First-principles data

Task: estimate the PBEsol+DMFT result for orthorhombic B1 Ga1 Mn1 (Cmmm, orthorhombic).
Answer: largest lasting moment of a d shell in the paramagnet 0.384 μB, largest instantaneous moment of a d shell 1.880 μB and mass enhancement of the quasiparticles 1.494

Q: What does PBEsol+DMFT give for D03 Mn3Ga (remark: not the ground state)?
A: The largest lasting moment of a d shell in the paramagnet is 3.031 μB and the largest instantaneous moment of a d shell is 3.333 μB.

Task: estimate the PBEsol+DMFT result for NiAs-type chromous sulfide (in the TiS lattice).
Answer: largest lasting moment of a d shell in the paramagnet 3.603 μB and largest instantaneous moment of a d shell 3.799 μB

Q: What does PBEsol+DMFT give for tetragonal Co2 Ni1 Pd1 Pt2 (P4mm, tetragonal)?
A: The largest lasting moment of a d shell in the paramagnet is 1.578 μB, the largest instantaneous moment of a d shell is 1.891 μB and the mass enhancement of the quasiparticles is 3.269.